Simulation summary

According to DD-PBE0 on HSE06 geometries, Si-site Cd in zinc-blende Si0.5Ge0.5 (ordered alloy phase, defect charge 0, spin quantum number 1, local symmetry close to C_3v) (remark: the ground state is unsure; probably depends on the cell's size) has a net spin on all the Cd atoms of 0.17 electrons, a net spin on all the Ge atoms of 1.18 electrons and a net spin on all the Si atoms of 0.65 electrons. According to r²SCAN on r²SCAN+rVV10 geometries, one CH4 molecule in TiSi2O6 (amorphous) (most stable site in a single supercell, center 3.01 Å from the nearest unperturbed host atom, shortest guest–host distance d(H–O) = 2.42 Å) (remark: not checked against measurements; a learned potential made the glass) has a solution energy (from the free gas, negative if bound) of -0.05 eV. According to binary-encounter-Bethe (BEB) theory on G0W0 levels//ωB97X-D3(BJ), gaseous BaO (name: barium monoxide) (remark: not checked against measurements; too low, as an outer core shell is left out; G0W0's first level is far from the vertical ionization energy) has an electron-impact ionization rate coefficient (Maxwellian electrons, kT = 2 eV) of 3.8e-15 m³/s, an electron-impact ionization rate coefficient (Maxwellian electrons, kT = 3 eV) of 1.4e-14 m³/s, an electron-impact ionization rate coefficient (Maxwellian electrons, kT = 5 eV) of 4.5e-14 m³/s and an electron-impact ionization rate coefficient (Maxwellian electrons, kT = 10 eV) of 1.3e-13 m³/s. At the optB88-vdW//rev-vdW-DF2 level, the reaction Ru(Me-amd)2(CO)2* → Ru(Me-amd)(CO)2* + Me-amd* on Al-terminated RuAl(100) precovered with 1.9 Me-amd per nm² (1.61 nm² cell, Me-amd: N,N'-dimethylacetamidinate) (remark: the same calculation in rev-vdW-DF2 missed its lab check on clean surfaces' barriers; the clean surface was searched harder than the layer; DFT didn't follow the whole path; the clean surface's value is doubtful) shows an energy of the transition state less that on the clean surface, both relative to the gas of -0.28 eV. According to CCSD(T)//ωB97X-D3(BJ), the gas-phase ion-pair dissociation e⁻ + MnCl(CO)3 → Mn(CO)3⁺ + Cl⁻ + e⁻ (remark: not checked against measurements; some of this molecule's thresholds have a large triples correction) has a thermochemical threshold energy at 0 K of 7.59 eV. At the rev-vdW-DF2//r²SCAN+rVV10 level, the reaction Ti(NMe2)4 → Ti(NMe2)3* + NMe2* (dissociative adsorption) on bare Au(111) facet (1.16 nm² slab cell) (remark: not checked against measurements) shows an adsorption energy before reaction (negative if bound) of -1.04 eV, a reaction energy (from the separated reactants to the product) of -0.45 eV and a reaction energy (from the separated reactants to the product, at the best site found) of -0.59 eV. At the DD-PBE0 on HSE06 geometries level, a pair made of O-site F and Hf-site Ti in polar orthorhombic HfO2 (space group Pca2_1) (charge -1, spin 1, on the O site with 3 Hf at a mean 2.10 Å, about C1 symmetry, nucleus: O with 3 Hf at 2.10 to 2.16 Å and 1 Ti at 2.19 Å, 2.19 Å from the atom with the most spin) (remark: the electron may be partly the host's own) shows an isotropic ¹⁷O hyperfine coupling a of 1.09 MHz, an axial ¹⁷O hyperfine coupling b (A∥ = a + 2b) of -1.15 MHz and a net spin on the atom (in its Voronoi cell) of 0.038 electrons. At the PBEsol ΔSCF on r²SCAN+rVV10 geometries level, an In atom (bonded to 3 C, and to N of the surface) of intact adsorbed InMe3 on β-Si3N4(10-10) surface with 4.5 NH2 and 4.5 NH groups per nm² (adsorbed at an areal density of 0.76/nm²) (remark: not checked against measurements) shows a core-level In 3d5/2 binding-energy shift (relative to In bonded to 3 C in gaseous InMe3) of -2.51 eV. According to PBEsol on r²SCAN geometries, interstitial Pd in V2AlC (space group P6_3/mmc) (remark: not checked against measurements) has a solution energy (against bulk Pd) of 2.02 eV. At the LAK on r²SCAN geometries level, an O atom (bonded to 3 In; 2.93 Å from the defect) at an O vacancy with one H 2.1 Å away (charge -1; as H on metal; the missing O was bonded to 3 In; the metals nearest to the vacant site are In at 1.6 Å, In at 1.8 Å, In at 2.1 Å, In at 3.6 Å and In at 3.8 Å) in amorphous In2O3 (remark: such values missed their lab check; a learned potential made the glass; it may ionize in a larger cell; metals trap two of the electrons, and in HSE06 such forms are almost never as stable as charge +1) shows a quadrupole coupling C_Q of ¹⁷O of 4.18 MHz. According to B3LYP-D4/C-PCM, the second transition state in the aqueous cleavage of the B-O bond of B(OH)2-OSi(OH)3 (a cluster model of borosilicate glass) by water (4 further explicit waters, in pure water, associative path; at this point: H transfer) has a B-O distance (bond to the leaving group) of 1.468 Å and a magnitude of the imaginary frequency of 546 cm-1. At the r²SCAN+rVV10 level, monoclinic (P21/c) ZrO2 with Gd on 12.5% of the cation sites and compensating vacancies on 3.12% of the O sites (clamped to the polar phase's (111) plane at +2% biaxial strain, in its own lowest orientation, one quasi-random Zr28Gd4O62 cell) (remark: not checked against measurements; the polar phase is strongly distorted; a more distorted form of the stress-free polar phase is lower) shows an energy relative to the polar Pca21 film of -7.7 meV per formula unit.